Simulation summary

An In atom (bonded to 5 O; 3.62 Å from the defect) at interstitial H (charge +1; as a hydroxyl; nearest metals Ga at 2.4 Å, In at 2.6 Å, In at 2.7 Å, In at 2.8 Å and In at 3.1 Å) in amorphous In-Ga-O with In:Ga = 3:1 was studied in HSE06 on r²SCAN geometries (remark: such values missed their lab check, which had only other elements; a learned potential made the glass), where its C_Q(¹¹⁵In) equals 317 MHz.
the gas-phase dissociative ionization e⁻ + AsMe2(NHtBu) → AsMe(NHtBu) + CH3⁺ + 2 e⁻ was studied in CCSD(T)//ωB97X-D3(BJ) (remark: not checked against measurements), where its thermochemical threshold E_th(0 K) equals 12.42 eV.